Calculated properties

DFT-LDA run on zinc-blende AlP(110) (F-43m, #216), 11.6 Å thick layer finished: calculated band gap Eg = 1.18 eV; vs observed: bulk AlP (F-43m): band gap 2.45 eV (300 K)
DFT (PBEsol) run on Ti2C (R-3m), (11-20) surface, 7.7 Å film finished: work function = 2.60 eV
DFT (PBEsol) run on Y2Ni2Ge(100) (Immm, #71), 8.2 Å thick layer finished: surface energy γ = 1.50 J/m2
DFT (PBEsol) run on MnBi2Te4, sheet finished: ionisation energy = 4.65 eV
HSE06 hybrid DFT run on Li8TiO6 (P63cm, #185), neutral v_O (next to 4 Li and 1 Ti), supercell of 30 atoms (remark: doubtful) finished: calculated width of the largest electronic gap close to EF = 2.526 eV
HSEsol run on MgTiTa2O8 (P2) finished: calculated width of the largest electronic gap close to EF = 4.395 eV, calculated HOMO-LUMO energy gap ΔEHL = 4.395 eV
PBE+D3 run on chalcopyrite CuInS2(110), 7.9 Å thick layer (remark: doubtful: it includes the strain energy of another functional's geometry) finished: surface energy γ = 0.66 J/m2
HSE06@PBE run on tetragonal SrC2(110) (I4/mmm, #139), 14.6 Å thick layer finished: CBM depth below vacuum = 2.60 eV
DFT (PBE) run on MnP-type NiGe(001), 11.7 Å thick layer finished: electronic density of states near the Fermi level (within about 0.2 eV) = 0.504 states/eV per atom
DFT-LDA run on ordered Sr0.75Ca0.25Si2 (R32, #155), neutral v_Si (site 2 of 2), 24-atom supercell, referenced to the pure elements (remark: doubtful: it includes the strain energy of another functional's geometry) finished: formation energy E_f = 1.25 eV
DFT (PBEsol) run on ordered W0.5Mo0.5O3 (Amm2, #38) finished: a-axis lattice constant = 7.372 angstrom, b-axis lattice constant = 5.491 angstrom, lattice constant c = 5.523 angstrom, ρ_calc = 5.581 g/cm³, mean Mo–neighbor distance (4 nearest neighbors) = 1.803 angstrom
HSE06@PBE run on BaAg2SnS4(001) (I222, #23), 12.5 Å thick layer finished: calculated band gap Eg = 1.87 eV; vs observed: bulk BaAg2SnS4 (orthorhombic, I222): band gap 1.88 eV (single crystal)
DFT (PBE) run on LiCa4GaAs4 (Cm, #8), neutral Li_i, supercell of 30 atoms finished: maximum change in position of a host atom = 0.567 angstrom
DFT (PBEsol) run on ordered Zr0.5Ti0.5Si2 (Pm, #6) finished: volume per atom = 15.1 A^3/atom
PET-OMAD-S (machine-learned potential) run on In2CS (R3m, #160) finished: bulk elastic modulus = 71 GPa
MS2 run on ordered Hf0.2Zr0.8N (C2/m, #12), O_N (site 2 of 3), substituted fraction x = 1/15 (remark: doubtful: it includes the strain energy of another functional's geometry) finished: substitutional energy = -1.52 eV
PBE+D3(BJ) run on AgInSe2(100) (P4/nmm, #129), 5.9 Å thick layer (remark: doubtful: it includes the strain energy of another functional's geometry) finished: surface energy γ = 0.73 J/m2
DFT (PBE) run on InAl2Sb3 (Imm2), (010) surface, 20.2 Å film finished: ionisation energy = 4.69 eV
DFT-LDA run on AlBNSb(11-20) (R3m, #160), 8.5 Å thick layer finished: work function = 4.44 eV
DFT (PBE) run on rhombohedral Bi (R-3m), (11-20) surface, 11.5 Å film finished: mean nearest-neighbour (NN) spacing = 2.999 angstrom, slab thickness between the outermost nuclei = 8.791 angstrom, minimum nearest-neighbour distance = 2.921 angstrom
DFT (PBE) run on YPt2Ga2 (I4/mmm, #139) finished: volume per atom = 18.5 A^3/atom
rVV10 run on ordered In0.75Ga0.25Se (Cm, #8), neutral v_Se (site 1 of 4), biaxially strained by +1% in the (10-10) plane, supercell of 32 atoms, pure-element chemical potentials finished: formation energy E_f = 2.52 eV
r2SCAN meta-GGA run on scheelite SrWO4, Mo_W, substituted fraction x = 1/4 finished: a-axis lattice constant = 5.439 angstrom, lattice constant c = 11.95 angstrom, mean dopant–neighbour distance over the 4 closest atoms = 1.778 angstrom, ΔV/V (per-atom volumes) = -0.161 %
revPBE+D3 run on Al3InSb4 (P-43m), neutral O interstitial, 32-atom cell, from the pure elements (remark: doubtful: it includes the strain energy of another functional's geometry) finished: formation energy E_f = -1.52 eV
PBE+D3(BJ) run on ScSbSe2Te (R3m) finished: calculated band gap Eg = 0.99 eV
PET-OMAD-S (machine-learned potential) run on Ge2SnN4 (Pm, #6) finished: E_form = -0.02 eV/atom
WC run on KLaTi2O6 (P4/mmm, #123), Ba_La, substituted fraction x = 1/4 (remark: doubtful: it includes the strain energy of another functional's geometry) finished: substitutional energy = 3.62 eV
DFT (PBEsol) run on NbC (I4/mmm, #139), Ta_Nb, doped at 1 in 16, biaxially strained by -0.8% in the (001) plane finished: substitutional energy = -0.09 eV
DFT (PBE) run on Ta2O5 (C2/m, #12), Sn_Ta, 25% Sn doping finished: net magnetic moment of the simulation cell (spin only) = 1 μB, largest local spin magnetic moment μ_spin = 0.430 μB
vdW-DF2 run on Al5GaSb6(010) (Cm, #8), 13.2 Å thick layer finished: ionisation energy = 4.80 eV
EAM (force field) run on AuCu2(11-20) (P-3m1, #164), 5.6 Å thick layer finished: surface energy γ = 1.61 J/m2
SevenNet-l3i5 (machine-learned potential) run on NbCrC (P4/nmm, #129) finished: E_form = -0.34 eV/atom